Calculated properties

Q: What does G0W0@ωB97X-D3(BJ)//ωB97X-D3(BJ) give for gaseous (CF3)2CO (name: hexafluoroacetone)?
A: The binding energy of occupied level 1 counted down from the HOMO, degenerate levels counted once is 12.2 eV, the binding energy of occupied level 2 counted down from the HOMO, degenerate levels counted once is 16.0 eV, the binding energy of occupied level 3 counted down from the HOMO, degenerate levels counted once is 16.2 eV, the binding energy of occupied level 4 counted down from the HOMO, degenerate levels counted once is 16.3 eV, the binding energy of occupied level 5 counted down from the HOMO, degenerate levels counted once is 16.7 eV and the binding energy of occupied level 6 counted down from the HOMO, degenerate levels counted once is 17.0 eV.

Q: What does r2SCAN+rVV10 on rescaled rev-vdW-DF2 geometries give for outward diffusion of F at the Rh(100) surface (the most weakly bound atom of an adsorbed layer of 10.4 F atoms/nm² (6 per cell), with the others left on the surface, from its most stable site 2.15 to 4.3 Å deep to that up to 2.15 Å deep) (remark: not checked against measurements; the saddle leads to a state with a displaced host atom; the saddle leads to a state with another adatom moved; not the effective barrier, as the route passes a lower minimum that would trap the atom)?
A: The ETS − EIS without zero-point energy is 0.55 eV.

Q: What does r2SCAN give for oxygen vacancy, low-density amorphous InGaZnO4, 4.75 g/cc (averaged over sites) (remark: a learned potential made the glass; not checked against measurements; the RPA puts such levels lower in energy)?
A: The charge-state transition level (0/2+) under the CBM is 0.17 eV and the (+2/0) charge transition level below the conduction band minimum, after any downhill hop in each charge state is 0.05 eV.

Q: What does HSE06 ΔSCF on r2SCAN geometries give for a Zn atom (neighbours O at 1.96, 1.98 and 2.00 Å; H at 1.64 Å; nearest metal Zn at 3.05 Å; 1.64 Å from the defect) at interstitial H (charge -1; as H on metal; nearest metals Zn at 1.6 Å, Zn at 1.8 Å, Zn at 3.0 Å, Zn at 3.6 Å and Ga at 3.7 Å) in amorphous mixed oxide of indium, gallium and zinc in the atomic proportions 3:1:2 (remark: not checked against measurements; a learned potential made the glass; usually not the lowest form at this charge; includes a lasting rearrangement of the glass; without the cell's charged background, about 0.2 eV higher per unit of positive charge)?
A: The Zn 2p chemical shift in binding energy, referenced to the average of all Zn sites in the defect-free film is 0.07 eV.

Task: estimate the DD-RSH-CAM result for the Pt_i defect in tetragonal ordered Mg0.5Zn0.5Se (P-4m2) (ordered alloy) (remark: a lower state may be missing; this method missed its lab check).
Answer: highest stable charge state 2 e and lowest thermodynamically stable charge state 0.00 e

Q: What does HSE06 give for the Nb_Pb defect in orthorhombic PZO (4h Wyckoff site, 8 O neighbours, mean distance 2.73 Å) (remark: less sure for a partly filled d or f shell; a charge may not be stable; the host's gap is unsure)?
A: The charge-state transition level (2+/3+) referenced to the VBM is 2.67 eV, the charge-state transition level (2+/3+) under the CBM is 1.26 eV, the charge-state transition level (+/2+) referenced to the VBM is 2.79 eV and the charge-state transition level (+/2+) under the CBM is 1.14 eV.

Task: estimate the DD-PBE0 on HSE06 geometries result for the (Ca_Al–Si_Al) defect complex in alpha-aluminum oxide (R-3c) (charge +2, spin 1, about C1 symmetry, nucleus: Al with 6 O at 1.80 to 2.15 Å, 5.86 Å from the atom with the most spin) (remark: the isotropic part lacks core polarization).
Answer: isotropic hyperfine parameter a for ²⁷Al -13.8 MHz and b(²⁷Al) = (A∥ − A_iso)/2 0.33 MHz

Task: estimate the r2SCAN+rVV10 result for the reaction Si-H* + SiH3(NiPr2) → Si-SiH3* + HNiPr2 (ligand exchange on a hydrogen-ended surface) on H-capped Si(110) surface, one H per top-layer Si atom (slab model with a 1.25 nm² lateral cell).
Answer: zero-point vibrational energy (ZPVE) correction to the barrier height, measured from the adsorbed state 0.11 eV, ΔZPE of the transition state relative to the separated reactants 0.12 eV, zero-point correction to E_ads before reaction 0.01 eV and change in zero-point energy from the separated reactants to the separated products 0.08 eV

Q: What does r2SCAN+rVV10 give for the etch step *GaCl2 + HCl(g) → *GaCl2-Cl + H (on 1 As), where Cl is shared with Ga (HCl splitting its H-Cl bond; once the site has reacted with 2 HCl) on bare (110) surface of In0.5Ga0.5As (simulation box with 1.46 nm² in-plane area) (remark: the alloy is an ordered stand-in; the reference surface relaxed to a lower form; the site starts with other ligands than the equation's; charges from the smooth valence density)?
A: The combined Bader charge of the atoms originally in the gas phase, with the products still adsorbed is -0.82 e.

Task: estimate the r2SCAN molecular dynamics result for one impact of a neutral 35 eV Ar atom on a-Si3N4 with F and NH (rearranged structure) (incident along the surface normal, aim point 0.1 Å from the topmost Si, trajectory 0.69 Å from F (0.6 Å above the top) and 0.10 Å from Si (0.8 Å below the top), T = 0 K) (remark: not checked against measurements; a longer run might end differently; one trajectory, not a mean; a learned potential made the glass).
Answer: count of broken slab bonds among the remaining atoms after relaxation 4 and new-bond count of the slab between retained atoms, after relaxing 5

Task: estimate the ωB97X-D3(BJ) result for the product complex of the vapor-phase ligand redistribution WOF4 + TiCl4 → WOClF3 + TiCl3F (2S+1 = 1).
Answer: d(Ti–F) for the bond formed by the reaction 1.85 Å and Ti-F Mayer bond order (bond formed by the reaction) 0.64

Task: estimate the r2SCAN on r2SCAN+rVV10 geometries result for a surface O atom (bonded to H and 2 La, and to Ta of the adsorbate; donating an H bond to O; 0.1 Å below the adsorbate-free surface's top heavy atom) beside the adsorbed product of the step O-H* + O-Ta(NMe2)4* → (O)2Ta(NMe2)3* + HNMe2 (earlier: Ta(NMe2)5 binds at O-H and loses NMe2 as HNMe2) on hydroxylated hexagonal La2O3(0001) (10.0 OH/nm²) (surface concentration Γ = 0.83 nm⁻²) (remark: one of several forms of this termination; the surface is metastable, as it has a lower form; the product may have lower forms; a little less sure, as it converged slowly).
Answer: net Bader charge of the core-ionized oxygen atom, core-hole charge included -0.84 e

Task: estimate the r2SCAN on HSE06 geometries result for the Ti_Hf defect in o-hafnia (Pca21) (charge -2, spin 1, about C1 symmetry, nucleus: O with 3 Hf at 2.11 to 2.17 Å and 1 Ti at 2.19 Å, 2.19 Å from the atom with the most spin) (remark: the electron may be partly the host's own; in a test radical the isotropic part was over 25% off the all-electron value).
Answer: ¹⁷O Fermi contact term 0.41 MHz and anisotropic ¹⁷O hyperfine coupling constant b (A∥ = a + 2b) 0.51 MHz

Task: estimate the r2SCAN result for the Y_Ir defect in cubic iridium (Fm-3m) (remark: not checked against measurements).
Answer: solution energy of Y relative to bulk Y -0.68 eV

Task: estimate the r2SCAN+rVV10 result for the band of the Si-O stretch of OH bonded to Si (mixed with the bend of OH bonded to Ge; motion of the slab's own bonds; 4 modes per cell) at the reacting site before the step Ge-O-H* + Hf(NMe2)4 → Ge-O-Hf(NMe2)3* + HNMe2 (earlier: GeCl4 binds at O-H and loses Cl as HCl, then H2O replaces the grafted group's Cl with OH, releasing HCl (three times)) on alpha-cristobalite SiO2 (101) surface carrying 4.9 × 10¹⁴ single silanols/cm² (computational cell 1.6 nm² in area) (remark: not checked against measurements).
Answer: IR band intensity per simulation cell (electric field along the surface normal) 280 km/mol

Task: estimate the PBEsol on r2SCAN geometries result for a struck W lattice atom in tungsten disulphide (2H, PKA with 6 S neighbours, 150 atoms, T = 0 K, r2SCAN+rVV10 lattice, direction [0.69 0.31 -1 -0.51], 31° from the closest bond vector, passing 1.2 Å from the S atom 2.1 Å ahead, one run with E_PKA = 17.2 eV) (remark: not checked against measurements).
Answer: stored defect energy after relaxation 9.24 eV